Calculations on a Ga atom (with a share of the trapped electrons; neighbours O at 1.88, 1.90 and 2.02 Å; nearest metal Ga at 2.44 Å; 1.7 Å from the defect) at an O vacancy (charge 0; the missing O was bonded to 2 Ga and 1 Zn; nearest metals Ga at 1.6 Å, Ga at 1.7 Å, Zn at 2.7 Å, Ga at 3.4 Å and Zn at 3.5 Å) in amorphous InGaZnO_x (In/Ga/Zn molar ratio 2/3/1) with r2SCAN (remark: such values missed their lab check; a learned potential made the glass) yield a ⁷¹Ga NMR quadrupolar coupling parameter C_Q of 28.6 MHz and an electric-field-gradient (EFG) asymmetry η of 0.43. With r2SCAN, we obtain for Cu6Sn5 (space group C2/c) (η′-phase structure, axes b < c < a, β = 98°, in shear on (100) along [010], other stresses relaxed) an ε⊥ (normal to the slip plane) at shear strain γ = 1.4% of 0.0 %, an ε⊥ (normal to the slip plane) at shear strain γ = 3.5% of 0.0 %, an ε⊥ (normal to the slip plane) at shear strain γ = 7% of 0.1 %, an ε⊥ (normal to the slip plane) at shear strain γ = 10.5% of 0.5 %, an ε⊥ (normal to the slip plane) at shear strain γ = 14% of 0.9 % and an ε⊥ (normal to the slip plane) at shear strain γ = 17.5% of 1.6 %. Calculations on cubic platinum dialuminide (space group Fm-3m, #225) (fluorite-type, (001)[110] shear at a fixed pressure of 8 GPa, other stresses relaxed, stresses and strains counted from the 8 GPa hydrostatic state) with r2SCAN (remark: past the first instability in r2SCAN) yield a lowest vibrational frequency of a small supercell strained 10.5% in shear (rigid translations removed, imaginary shown as negative) of -1.10 THz, a lowest vibrational frequency of a small supercell strained 14% in shear (rigid translations removed, imaginary shown as negative) of -1.77 THz, a lowest vibrational frequency of a small supercell strained 21% in shear (rigid translations removed, imaginary shown as negative) of -2.46 THz and a lowest vibrational frequency of a small supercell strained 30.5% in shear (rigid translations removed, imaginary shown as negative) of -2.85 THz. With r2SCAN, we obtain for a free-standing 0.81 nm diameter [100] nanowire of OsSi (space group Pm-3m) (12 atoms per repeat, as Os6Si6) (remark: not checked against measurements; magnetic here, unlike the bulk, perhaps spuriously) an excess energy with respect to bulk at 0 K of 0.985 eV atom⁻¹ and a surface excess energy based on nominal area at 0 K of 2.52 J m⁻². With HSE06, we obtain for the Y_Zr–V_O complex in hafnium zirconate (space group Pc, #7) (polar orthorhombic phase, Hf and Zr in alternate (001) planes, charge +2, spin 1/2, on the O site with 1 Hf and 2 Zr at a mean 2.11 Å, about C1 symmetry, nucleus: Y with 7 O at 2.18 to 2.79 Å, part of the defect, 2.35 Å from the atom with the most spin) (remark: the isotropic part lacks core polarization) a ⁸⁹Y Fermi contact coupling a_iso of 0.85 MHz and a ⁸⁹Y dipolar hyperfine coupling constant T (A∥ = A_iso + 2T) of -0.66 MHz. Calculations on an O atom (bonded to Mo, and to Si of the surface) of intact adsorbed MoO2Cl2 on p(2×2) asymmetric-dimer phase of clean Si0.5Ge0.5(100) (surface coverage 0.82 nm⁻²) with PBEsol ΔSCF on r2SCAN+rVV10 geometries (remark: its lab check passed, but had no case like this; one random arrangement of the alloy; at best metastable, as a reacted form is lower; less sure, as electrons probably drifted into a level that the hole pulls down) yield an O 1s core ionization energy (relative to the vacuum level of the surface with no adsorbate, calibrated using one experimental peak) of 536.05 eV. Calculations on Si_i in zincblende zinc monosulfide (space group F-43m, #216) with r2SCAN (remark: the spin is unsure; a lower state may be missing; this charge state isn't settled) yield a Si site-projected magnetic moment inside the PAW augmentation sphere, defect charge -1 of 0.18 Bohr magnetons. With r2SCAN, we obtain for a C3≡Si• dangling bond near the SiO2/4H-SiC(11-20) interface (0.8 Å into the 4H-SiC from interface 1, total charge 0, reaction: Si-H + H′2 → Si-H′ + HH′) (remark: one path at one site in one model; an end point may not be fully relaxed; the same calculation in HSE06 missed its lab check) an energy of the reaction's starting structure, taking the isolated uncharged passivated site plus H2 in vacuum as zero of 0.02 eV and a ΔETS relative to a lone neutral passivated DB and H2 gas of 2.67 eV. Calculations on a Zn atom (bonded to 4 O; 2.65 Å from the defect) at interstitial H (charge -1; as H on metal; nearest metals Ga at 1.7 Å, Ga at 1.8 Å, Zn at 2.7 Å, Zn at 3.0 Å and Ga at 3.1 Å) in amorphous Ga-Zn oxide (Ga:Zn = 2:1) with r2SCAN (remark: not checked against measurements; a learned potential made the glass; usually not the lowest form at this charge; without the cell's charged background, about 0.2 eV higher per unit of positive charge; with the core hole its sign may differ) yield a Zn 1s BE shift (initial state only) vs. mean Zn BE of the defect-free film of -0.17 eV and a Zn 1s binding energy shift without final-state effects, relative to the same atom in the absence of the defect of -0.17 eV. Calculations on a Ga atom (bonded to 4 O at 1.81 to 1.90 Å) in amorphous ternary oxide containing gallium and zinc in a mole ratio of 1 to 2 (non-defective cell, melt-quench realization 4) with r2SCAN (remark: such values missed their lab check; a learned potential made the glass) yield a ⁷¹Ga NMR quadrupolar coupling parameter C_Q of 19.1 MHz and an electric-field-gradient (EFG) asymmetry η of 0.67. Calculations on the band of the antisymmetric Ru-C stretch of CH bonded to two C and Ru (mixed with the skeletal bend at CH bonded to two C and Ru; the higher in wavenumber of 2 such; one mode per cell) at the reacting site after the step RuCp2 → C10H9Ru* + H* (RuCp2 dissociates at a C-H bond of a ring) on Ru(0001) with 0.25 ML of O in hcp hollows, (2×2) (slab model with a cell area of 1.0 nm²) with PBEsol (remark: such values missed their lab check in r2SCAN+rVV10; the product may have lower forms) yield a band position (harmonic approximation) of 469 cm-1. With HSE06, we obtain for V_Si in tetragonal zirconium(IV) silicate (space group I41/amd, #141) (charge 0, spin 1, about C1 symmetry, nucleus: Zr with 8 O at 1.97 to 2.37 Å, 4.27 Å from the atom with the most spin) (remark: a lower, rearranged state exists; the state is in doubt; the isotropic part lacks core polarization) a Zr-91 spin-dipolar hyperfine constant A_dip (A∥ = A_iso + 2A_dip) of -0.56 MHz.